Simulation summary

| Formula | Case | Functional | Remark | Kinetic energy of the projectile (at 1.3 fs) [eV] | Kinetic energy of the projectile (at 12.4 fs) [eV] | Kinetic energy of the projectile (at 22.8 fs) [eV] | Kinetic energy of the projectile (at 32.3 fs) [eV] | Kinetic energy of the projectile (at 38.6 fs) [eV] | Kinetic energy of the projectile (at 67.6 fs) [eV] |
|---|---|---|---|---|---|---|---|---|---|
| clean Si(100)-p(2×2) with buckled dimers | one impact of a neutral 5 eV Cl atom, incident along the normal, aimed at a point 0.1 Å from the highest Si atom, on a line that passes 0.10 Å from Si at the top and 1.82 Å from Si 1.4 Å below the top, slab at 0 K, depths below the host's highest atom, negative above it | r2SCAN molecular dynamics | one trajectory, not a mean | 5.73 | 6.29 | 7.55 | 7.77 | 2.37 | 0.17 |